Within DFT (r2SCAN), an O atom (bonded to 3 In and 1 Ga; 3.64 Å from the defect) at an O vacancy (charge +2; the missing O was bonded to 1 In, 1 Ga and 1 Zn; nearest metals Zn at 2.1 Å, In at 2.5 Å, Ga at 3.0 Å, Ga at 3.1 Å and Ga at 3.5 Å) in a-InGaZnO$_{4}$ (cooling rate 270 K/ps) (remark: such values missed their lab check; a learned potential made the glass) is found to have a ¹⁷O C_Q of 2.90 MHz and an electric field gradient asymmetry parameter of 0.88.